Simulation summary

Within r2SCAN+rVV10, Ag4WTe4 (P-1) is found to have a crystal density of 8.57 g/cm^3, a formation energy ΔE_cp relative to the most competing phases of 28 meV atom⁻¹, an E_coh of 3.52 eV atom⁻¹ and a density of states at the Fermi level of 0.19 per eV per atom.